DFT results

Q: What does HSE06 on r2SCAN+rVV10 geometries give for a Pca2_1 HfO2 (011) slab in vacuum (6 cation layers) (polar c axis, 37 Å² surface cell with 3 H2O adsorbed per face and 1 H⁺ moved from the P+ face to the P− face) (remark: not checked against measurements; the bare film is only metastable; some molecules are loosely bound and turn easily; sensitive to the arrangement of H)?
A: The ionisation energy change ΔIE from the bare film (bulk band-edge reference, two-face average) is -0.04 eV.